At the r²SCAN level, Zn6S3Se2Te (space group P-4m2) shows a formation energy per atom of -0.84 eV atom⁻¹.
At the PET-OMat-S (machine-learned potential) level, ordered Ba0.5Sr1.5Zn (space group No. 99) shows a formation energy per atom of -0.14 eV atom⁻¹.
At the r2SCAN+SOC level, MoIrGeSi (space group No. 65) (remark: doubtful: it includes the strain energy of another functional's geometry) shows a formation energy per atom of -0.15 eV atom⁻¹.
At the PBEsol level, Cu3PSe4 (space group No. 215) shows a formation energy per atom of -0.11 eV atom⁻¹.
At the mBEEF level, Ni2CuAl3 (space group No. 65) shows a formation energy per atom of -0.64 eV atom⁻¹.
According to SOGGA11, InAl4N2As3 (space group No. 160) has a formation energy per atom of -0.39 eV atom⁻¹.
According to r²SCAN, ScLiSe2 (space group No. 164) has a formation energy per atom of -1.84 eV atom⁻¹.
At the BLYP level, Rb3BrI2 (space group No. 164) shows a formation energy per atom of -1.90 eV atom⁻¹.
According to r²SCAN, CaAg2Te2 (space group No. 164) has a formation energy per atom of -0.82 eV atom⁻¹.
At the r²SCAN level, Ba2MgInAu4Zn4 (space group C2/m) shows a formation energy per atom of -0.51 eV atom⁻¹.
According to r²SCAN, KTl2NbSe4 (space group No. 121) has a formation energy per atom of -0.92 eV atom⁻¹.
According to mBEEF, VPd (space group No. 51) has a formation energy per atom of -0.25 eV atom⁻¹.
According to PBEsol+D3(BJ), Sr2Zn4InGaGe2 (space group Amm2) (remark: doubtful: it includes the strain energy of another functional's geometry) has a formation energy per atom of -0.39 eV atom⁻¹.
At the rSCAN level, HfPt2Cu (space group I4/mmm) (remark: doubtful: it includes the strain energy of another functional's geometry) shows a formation energy per atom of -0.94 eV atom⁻¹.
According to PBEsol, ZnVN2 (space group No. 166) has a formation energy per atom of -0.46 eV atom⁻¹.
At the vdW-DF-C09 level, Ta2W2Mo (space group No. 12) shows a formation energy per atom of -0.10 eV atom⁻¹.
At the LDA level, ScNbAl4 (space group No. 216) (remark: doubtful: it includes the strain energy of another functional's geometry) shows a formation energy per atom of -0.43 eV atom⁻¹.
According to r²SCAN, ordered PbS0.2Te0.8 (space group No. 160) has a formation energy per atom of -0.35 eV atom⁻¹.
At the LAK level, SrPdSb (space group No. 187) shows a formation energy per atom of -0.94 eV atom⁻¹.
According to r²SCAN, SiC (space group P3m1) has a formation energy per atom of -0.35 eV atom⁻¹. In experiments on SiC (cubic, F-43m), the formation enthalpy is -66.9 kJ/mol, or -0.347 eV/atom (298 K).
At the HSE06 level, La2Ga2TeSe3 (space group No. 6) shows a formation energy per atom of -1.50 eV atom⁻¹.
According to mBEEF, Zr2RuIn (space group P4/mmm) has a formation energy per atom of -0.52 eV atom⁻¹.
At the PET-OMat-S (machine-learned potential) level, MgCdSSe (space group No. 186) shows a formation energy per atom of -0.98 eV atom⁻¹.
According to optB88-vdW, In3GaN2SbP (space group No. 8) (remark: doubtful: it includes the strain energy of another functional's geometry) has a formation energy per atom of 0.07 eV atom⁻¹.